DFT results

Q: What does SevenNet-0 (machine-learned potential) give for a manganese substitutional on ruthenium (MnRu) in B2 RuTi [Pm-3m] (1 of 16 replaced)?
A: The ΔE$_{sub}$ is 0.92 eV.

Task: estimate the r2SCAN+rVV10+SOC result for a germanium substitutional on silicon (GeSi) in MgCu2SiTe4 [I-42m, #121] (sublattice concentration 1/4) (remark: doubtful: it includes the strain energy of another functional's geometry).
Answer: ΔE$_{sub}$ 0.05 eV

Task: estimate the PBEsol result for a tin substitutional on arsenic (SnAs) in Al$_{2}$In$_{2}$P$_{3}$As [Fmm2] (1 of 4 replaced).
Answer: ΔE$_{sub}$ 2.00 eV

Task: estimate the PBEsol result for a germanium substitutional on silicon (GeSi) in Zn$_{4}$Sc$_{3}$Si$_{2}$ [P31m] (1 of 6 replaced).
Answer: ΔE$_{sub}$ -0.04 eV